According to rev-vdW-DF2, a single Mo-for-Ti substitution 0.8 Å under the mixed Si–Ti termination of TiSi(210) (unit-cell axes b < c < a) has a vertical position of Mo above the clean surface's outermost atoms of -0.94 Å, a Δr(Mo) relative to the lattice site of 0.11 Å, a distance from the molybdenum atom to its nearest silicon neighbor of 2.44 Å, a distance from the molybdenum atom to its nearest titanium neighbor of 3.10 Å, a Bader net atomic charge Q(Mo) of 0.17 e and a maximum relaxation distance of any host atom of 0.08 Å.